Simulation summary

crystal, space group, functional, total magnetic moment per atom [μ_B/atom]
Nb₃Bi₂, R-3m, DFT-r2SCAN, 0.00